Computed values

Q: What does rev-vdW-DF2 give for ScB<sub>5</sub>N<sub>6</sub> (Cm, no. 8)?
A: The avg. NN distance at the Sc site (3 neighbors) is 2.116 Å.